Task: estimate the r2SCAN+rVV10 shifted to the HSE06 gap result for monoclinic barium tin telluride Ba2SnTe3 (C2/c).
Answer: index of refraction for 589 nm light polarized perpendicular to the bc-plane 3.20, nc(589 nm) 3.30 and refractive index along the b axis at 589 nm 3.42

Task: estimate the r2SCAN+rVV10 shifted to the HSE06 gap result for orthorhombic gallium aluminum bromide GaAlBr4 (Pnna).
Answer: real part of the refractive index for E ∥ a at 589 nm 2.05, refractive index along the b axis at 589 nm 2.02 and nc(589 nm) 2.01

Task: estimate the r2SCAN+rVV10 shifted to the HSE06 gap result for LiTl2SrBr5 (Cmc21).
Answer: real part of the refractive index for E ∥ a at 589 nm 2.10, refractive index along the b axis at 589 nm 2.05 and nc(589 nm) 2.03

Task: estimate the r2SCAN+rVV10 shifted to the HSE06 gap result for trigonal cesium lithium plutonium chloride CsLiPuCl6 (P-31c).
Answer: ordinary-ray index of refraction at a wavelength of 589 nm 1.71 and nc(589 nm) 1.68

Q: What does r2SCAN shifted to the HSE06 gap give for Na2TiO3 (C2/c)?
A: The refractive index at 589 nm nearly normal to the bc plane is 1.72, the n(589 nm) at 9° from c is 1.83 and the refractive index along the b axis at 589 nm is 1.85.

Q: What does r2SCAN+rVV10 shifted to the HSE06 gap give for rhombohedral rubidium beryllium plutonium chloride RbBe2PuCl8 (R-3)?
A: The ordinary-ray index of refraction at a wavelength of 589 nm is 1.70 and the nc(589 nm) is 1.71.

Q: What does r2SCAN+rVV10 shifted to the HSE06 gap give for monoclinic lanthanum indium aluminum selenide LaIn2AlSe6 (C2/c)?
A: The n(589 nm) at 22° from c is 2.89, the refractive index along the b axis at 589 nm is 2.91 and the principal refractive index at 589 nm (46° from a) is 3.06.

Task: estimate the r2SCAN+U shifted to the HSE06 gap result for Sr2MnTiO6 (P4/mmm).
Answer: ordinary-ray index of refraction at a wavelength of 589 nm 2.75 and nc(589 nm) 2.50

Q: What does r2SCAN shifted to the HSE06 gap + spin-orbit coupling give for K2PbZr3O8 (R3m)?
A: The ordinary-ray index of refraction at a wavelength of 589 nm is 2.03 and the nc(589 nm) is 1.87.

Task: estimate the r2SCAN+rVV10 shifted to the HSE06 gap result for LaAuSnTe3 (Cmcm).
Answer: real part of the refractive index for E ∥ a at 589 nm 5.56, refractive index along the b axis at 589 nm 4.94 and nc(589 nm) 4.32

Task: estimate the r2SCAN+rVV10 shifted to the HSE06 gap result for C20H24CdCl2N4O10 (P-1).
Answer: n(589 nm) at 46° from c 1.58, n(589 nm) at 25° from the b axis 1.82 and principal refractive index at 589 nm (33° from a) 2.35

Q: What does r2SCAN+rVV10 shifted to the HSE06 gap give for monoclinic CeTl3Sb2Se6 (C2/m)?
A: The refractive index along the b axis at 589 nm is 3.91, the n(589 nm) at 53° from c is 3.98 and the principal refractive index at 589 nm (35° from a) is 4.11.

Task: estimate the r2SCAN shifted to the HSE06 gap result for orthorhombic lithium zirconium tungsten nitride Li2ZrWN4 (Pmn21).
Answer: real part of the refractive index for E ∥ a at 589 nm 2.84, refractive index along the b axis at 589 nm 2.51 and nc(589 nm) 2.67

Task: estimate the r2SCAN shifted to the HSE06 gap result for Sc(H2PO4)3 (R3c).
Answer: ordinary-ray index of refraction at a wavelength of 589 nm 1.51 and nc(589 nm) 1.55

Q: What does r2SCAN shifted to the HSE06 gap + spin-orbit coupling give for monoclinic BiSb3Te6 (P21/m)?
A: The refractive index along the b axis at 589 nm is 4.57, the principal refractive index at 589 nm (27° from a) is 4.84 and the n(589 nm) at 11° from c is 4.91.

Q: What does r2SCAN+rVV10 shifted to the HSE06 gap give for triclinic C13H10N2O3 (P-1)?
A: The n(589 nm) at 24° from the b axis is 1.66, the principal refractive index at 589 nm (15° from a) is 1.96 and the n(589 nm) at 36° from c is 2.29.

Q: What does r2SCAN shifted to the HSE06 gap give for K3Sr(CO3)(PO4) (P21/m)?
A: The refractive index along the b axis at 589 nm is 1.52, the principal refractive index at 589 nm (13° from a) is 1.57 and the n(589 nm) at 12° from c is 1.58.

Q: What does r2SCAN+rVV10 shifted to the HSE06 gap give for rhombohedral potassium beryllium tin chloride K2BeSnCl6 (R3)?
A: The ordinary-ray index of refraction at a wavelength of 589 nm is 1.72 and the nc(589 nm) is 1.67.

Task: estimate the r2SCAN+rVV10 shifted to the HSE06 gap result for C13H17N3O4 (P-1).
Answer: n(589 nm) at 40° from c 1.65, principal refractive index at 589 nm (33° from a) 1.71 and n(589 nm) at 27° from the b axis 1.78

Task: estimate the r2SCAN shifted to the HSE06 gap result for monoclinic AlTlGeS3 (P21/m).
Answer: index of refraction at 589 nm almost perpendicular to the ab-plane 2.76, principal refractive index at 589 nm (9° from a) 3.58 and refractive index along the b axis at 589 nm 3.69

Q: What does r2SCAN shifted to the HSE06 gap give for monoclinic strontium calcium zinc fluoride SrCa2ZnF8 (P2/m)?
A: The principal refractive index at 589 nm (32° from a) is 1.48, the refractive index along the b axis at 589 nm is 1.49 and the n(589 nm) at 37° from c is 1.49.

Task: estimate the r2SCAN shifted to the HSE06 gap result for monoclinic barium beryllium neptunium sulfide BaBeNpS4 (P21/m).
Answer: n(589 nm) at 5° from c 2.50, refractive index along the b axis at 589 nm 2.75 and refractive index at 589 nm nearly normal to the bc plane 3.03

Task: estimate the r2SCAN shifted to the HSE06 gap result for K3PdSc2O6 (C2/m).
Answer: index of refraction at 589 nm almost perpendicular to the ab-plane 2.00, refractive index along the b axis at 589 nm 2.19 and principal refractive index at 589 nm (7° from a) 2.23

Q: What does r2SCAN+U shifted to the HSE06 gap give for orthorhombic thallium iron molybdenum oxide TlFeMo2O8 (Pnma)?
A: The real part of the refractive index for E ∥ a at 589 nm is 2.17, the refractive index along the b axis at 589 nm is 2.16 and the nc(589 nm) is 2.18.